Calculations on tetragonal Ti4IrRh(101) (space group P4/mmm, no. 123) (8.7 Å thick film) with HSE06 yield a theoretical band gap E_g of 0.00 eV.